Calculations on cubic NbRhGe (space group F-43m, no. 216) (under uniaxial strain of +1.5% in the [110] direction) with revM11 yield a computed smallest direct gap of 6.258 eV.
Calculations on orthorhombic ZrTaSi (space group Fmmm, no. 69) with optB86b-vdW yield a formation energy of -0.67 eV per atom.
With BEEF-vdW, we obtain for orthorhombic Sr4BiMoH4 (space group Cmmm, no. 65) a net magnetic moment of 0.48 μB per atom.
With PET-MAD-S 1.6 (machine-learned potential), we obtain for tetragonal Ba3Ga2O6 (space group I4/mmm, no. 139) a shear modulus (Hill average) of 50.37 GPa, a Young's modulus (Hill average) of 130.2 GPa, an elastic constant C11 of 154.8 GPa, an elastic constant C12 of 113.0 GPa, an elastic constant C13 of 58.33 GPa and an elastic constant C33 of 173.9 GPa.
Calculations on monoclinic RbNaIn2Br4 (space group P2/m, no. 10) with DFT-PBEsol yield a transverse speed of sound in a polycrystal of 1.328 km/s and an elastic Debye temperature of 136.7 K.
With DFT-r2SCAN, we obtain for AsTe2 (space group C2/m) (+1.5% shear strain between [001] and [010]) a lowest optical phonon at the zone centre (negative if imaginary) of 37.78 cm⁻¹.
With r2SCAN+SOC, we obtain for tetragonal Ag4SnSb (space group P4/mmm, no. 123) (+1.5% equibiaxial strain in (110)) a density of states within about 0.2 eV of the Fermi level of 0.335 states/eV per atom and a mean in-plane stress, positive in tension of 1.102 GPa.
Calculations on monoclinic Cd2BeZnS3Se (space group Pm, no. 6) with DFT-PBEsol (remark: doubtful) yield a static dielectric constant of 9.8.
Calculations on monoclinic Y2Cu3Zn (space group Cm, no. 8) with r2SCAN+SOC yield a formation energy of -0.30 eV per atom.
With r2SCAN+D3(BJ)-ATM, we obtain for cubic Ba2AlTaO6 (space group Fm-3m, no. 225) (2 GPa) a static dielectric constant of 21.9.
Calculations on Mo3Al (space group Cmcm) with DFT-PBEsol yield a lowest optical phonon at the zone centre (negative if imaginary) of 104.8 cm⁻¹, an electron-phonon coupling constant λ of 0.665 and an electrons' mean free path at 300 K of 2.473 nm.
With PET-OMat-S (machine-learned potential), we obtain for rhombohedral In3BNSb3 (space group R3m, no. 160) a shear modulus (Hill average) of 14.10 GPa, a Young's modulus (Hill average) of 38.15 GPa, an elastic constant C11 of 51.11 GPa, an elastic constant C12 of 26.36 GPa, an elastic constant C13 of 45.46 GPa and an elastic constant C33 of 100.5 GPa.